DFT results

crystal; system; method; remark; most stable defect charge state with the Fermi energy at the top of the silicon valence band [e]; equilibrium charge state at EF = EC in Si [e]
In on Si's site near the interface of SiO2 on Si(001); 3.6 Å from interface 1 on the Si side; HISS; "one site in one model; shallow levels aren't counted"; 0.00; -1